Simulation summary

[HISS] oxygen-vacancy–fluorine complex near the interface of Al2O3-capped GaN(0001), depth 2.7 Å in a-Al2O3 from interface 1 with the Ga face (0001) of GaN (remark: one site in one model; shallow levels aren't counted): q (E_VBM ≤ EF ≤ E_CBM, GaN) = 1 e